r²SCAN gives Hf₂Co₂Al [No. 71] a states at Fermi level with spin-orbit coupling of 0.54 per eV per atom and a cohesive energy with spin-orbit coupling of 5.39 eV/atom.
HSE predicts that Gd7LuO12 [I212121] has a calculated band gap of 5.2 eV.